Computed values

compound, system, functional, remark, result
fluorinated (110) surface of rutile SnO2 bearing 9.3 F atoms per nm², "reaction Sn(C2H5)2* + F* + Zn(C2H5)2(g) → Sn(C2H5)3* + ZnF(C2H5)(g) at a top Sn atom (originally bonded to 5 O and 1 F), 1.29 nm² cell", r2SCAN+rVV10, not checked against measurements; a state may be metastable; sensitive to the slab's thickness, reaction energy of the ligand's uptake 0.47 eV
α-cristobalite SiO2(101) with 4.9 single silanols per nm², "band of the bend of CH bonded to two C and Ru (mixed with the C-C stretch of CH bonded to two C and Ru; the 4th highest in wavenumber of 5 such; 2 modes per cell) at the reacting site before the step O-Ru(C5H5)* + HCOOH → O-Ru(O2CH)* + CpH (earlier: RuCp2 binds at O-H and loses Cp as CpH), 1.6 nm² cell", GGA-PBEsol, not checked against measurements, IR intensity per cell with the field normal to the surface 4.6 km/mol